Simulation summary

gaseous Ir(thd)(CO)2⁻, doublet, anion of: dicarbonyl(2,2,6,6-tetramethyl-3,5-heptanedionato)iridium
functional: ωB97X-D3(BJ)
Hirshfeld charge q(Ir): 0.12 e
Hirshfeld charge on the 2,2,6,6-tetramethyl-3,5-heptanedionato ligand: -0.88 e
Hirshfeld partial charge on each coordinated CO: -0.12 e
Ir Hirshfeld spin population: 0.02
Hirshfeld spin population on the 2,2,6,6-tetramethyl-3,5-heptanedionato ligand: 0.96
Hirshfeld spin population on each CO ligand: 0.01

gaseous IrH2F, name: fluorodihydridoiridium
functional: ωB97X-D3(BJ)
Hirshfeld charge q(Ir): 0.26 e
charge on each hydrogen atom by Hirshfeld partitioning: -0.01 e
Hirshfeld charge q(F): -0.24 e

gaseous Ir(NH2)3⁻, doublet, anion of: triamidoiridium
functional: ωB97X-D3(BJ)
Hirshfeld charge q(Ir): -0.09 e
q_min (Hirshfeld, one amido ligand): -0.31 e
max. Hirshfeld charge per NH2 ligand: -0.29 e
Ir Hirshfeld spin population: 0.74
lowest integrated Hirshfeld spin density on an amido (NH2) ligand: 0.04
highest Hirshfeld fragment spin population among the amido ligands: 0.11

gaseous IrH⁺, quartet, cation of: iridium monohydride
functional: ωB97X-D3(BJ)
Hirshfeld charge q(Ir): 0.93 e
Hirshfeld charge q(H): 0.07 e
Ir Hirshfeld spin population: 2.96
H Hirshfeld spin population: 0.04